Calculated properties

vdW-DF predicts that a neutral silver vacancy defect (Vac_Ag) (site 2 of 5) in intermetallic Ag₁₂InSn₃ [#123] (32-site supercell, all Δμ = 0 relative to the elemental phases) (remark: doubtful: it includes the strain energy of another functional's geometry) has a formation enthalpy of 0.14 eV.

HSE06 hybrid DFT gives Sr₆SSe₃Te₂ [#12] a ρ of 4.472 g/cc, a nearest-neighbor distance averaged over all atoms of 3.131 angstrom, a unit cell dimension a of 19.67 angstrom, a cell length b of 4.503 angstrom, a cell length c of 9.043 angstrom and a β (conventional cell) of 103.3 °.

HSE06@PBE predicts that the (112̄0) face of mercury magnesium telluride HgMgTe₂ [#160] (4.6 Å thick film) has an EA of 3.27 eV.

r2SCAN meta-GGA gives cadmium on the magnesium site (Cd_Mg) in magnesium scandium iridium boride Mg₂Sc₂Ir₄B [#139] (on 1 of 8 sublattice sites) a unit cell dimension a of 6.018 angstrom, a cell length c of 7.573 angstrom, a mean separation between the doped site and its nearest neighbour (NN) of 2.262 angstrom and a relative change in volume per atom of 0.497 %.

r2SCAN meta-GGA predicts that zinc on the magnesium site (Zn_Mg) in intermetallic Mg₂WPd₉ [#123] (on 1 of 8 sublattice sites) has a near-Fermi-level density of states (DOS, window half-width ≈ 0.4 eV) of 0.616 states/eV per atom.

HSE06 hybrid DFT gives a neutral In vacancy in Zr2PtPdCu2In2 [P-4m2] (32-atom cell, from the pure elements) (remark: doubtful: it includes the strain energy of another functional's geometry) a formation enthalpy of 2.23 eV.

HISS predicts that platinum on the vanadium site (Pt_V) in scheelite-type VLuO₄ (on 1 of 4 sublattice sites) has a calculated energy separation between the highest filled and lowest empty states of 1.965 eV, a total magnetization of the cell of 1 μ_B and a largest atomic spin magnetic moment of 0.419 μ_B.

HISS gives magnesium on the zinc site (Mg_Zn) in intermetallic BaIrNiZn [#160] (on 1 of 8 sublattice sites) a near-Fermi-level density of states (DOS, window half-width ≈ 0.4 eV) of 0.374 states/eV per atom.

r2SCAN meta-GGA predicts that Ca3Ag6SnSi5 [Fmm2] has an average bond length from Sn to its 5 closest atoms of 2.723 angstrom.

r2SCAN meta-GGA gives Li substituting for Mn in MnFeCo2Ni4 [P-4m2] (1 in 4) a unit cell dimension a of 3.526 angstrom, a cell length c of 7.093 angstrom, a mean dopant–neighbour distance over the 12 closest atoms of 2.491 angstrom and a relative change in volume per atom of -0.347 %.

r2SCAN meta-GGA gives cadmium on the aluminum site (Cd_Al) (next to 6 Ni) in intermetallic ZrNiCuAl [#164] (on 1 of 8 sublattice sites) a near-Fermi-level density of states (DOS, window half-width ≈ 0.4 eV) of 0.531 states/eV per atom.

DFT (PBEsol) predicts that a thin film exposing the (100) face of titanium nickel silicide TiNiSi₂ (thickness: approx. 11 Å, indexing: ordered cell, substitution: Hf for outermost Ti) has a work function φ of 4.30 eV.

r2SCAN meta-GGA predicts that neutral antisite silver on the palladium sublattice (Ag_Pd) (13-fold site) in palladium silver germanide Pd₆Ag₂Ge [#189] (27-atom host supercell) has an average outward displacement of the defect's nearest neighbors of 0.007 angstrom and a maximum host-atom displacement Δr_max of 0.141 angstrom.

OFR2 predicts that the strontium tantalum oxide Sr₂Ta₂O₇ [#12] (remark: doubtful: it includes the strain energy of another functional's geometry) has a ΔE_f of -3.03 eV atom⁻¹.

r2SCAN meta-GGA predicts that neutral antisite zirconium on the hafnium sublattice (Zr_Hf) (site 1 of 2) in hafnium zirconium carbide Hf₄Zr₃C₇ [#166] (42-site supercell, all Δμ = 0 relative to the elemental phases) has a formation enthalpy of 0.16 eV.

DFT (PBEsol) predicts that the (112̄0) face of calcium lanthanum phosphide CaLa₂P [#166] (4.0 Å thick film) has a work function φ of 2.66 eV.

r2SCAN meta-GGA gives the (010) face of SnAuScS₂Se [#63] (21.0 Å thick film) a surface formation energy of 0.26 J/m^2.

HISS gives the (100) face of Al₂In₃As₄Sb [#44] (8.5 Å thick film) (remark: doubtful: it includes the strain energy of another functional's geometry) a surface formation energy of 0.64 J/m^2.

r2SCAN meta-GGA gives the (110) face of intermetallic MnCu₂Ga [#225] (8.3 Å thick film) (remark: doubtful) a spin polarization near the Fermi level of -19.73 %.

r2SCAN meta-GGA gives intermetallic Sc₂TaRh₉ [#123] a near-Fermi-level density of states (DOS, window half-width ≈ 0.4 eV) of 0.831 states/eV per atom.

DFT (PBEsol) gives SnCdZnGeAs₄ [#1] an energy of mixing ΔE_mix (reference states: ZnCdGe₂As₄ and ZnCdSn₂As₄, both in space group P1) of 6.221 meV per atom.

SCAN gives a neutral platinum vacancy defect (Vac_Pt) (site 5 of 5) in intermetallic TaNbPt₁₄ [#123] (32-site supercell, all Δμ = 0 relative to the elemental phases) (remark: doubtful: it includes the strain energy of another functional's geometry) a formation enthalpy of 1.53 eV.

DFT (PBEsol) predicts that the (001) face of intermetallic MoFe₄ [#139] (14.5 Å thick film) has a work function φ of 3.94 eV.

HSE06 hybrid DFT gives a thin film exposing the (001) face of BiMnSe₂Br (film thickness ~13 Å) (remark: not the ground state) a net magnetic moment μ of 1.00 μB per atom.